Calculated properties

When the Σ39 (111) twist grain boundary in diamond-cubic Si is calculated with r2SCAN, the shortest Si-Si distance is 2.30 Å.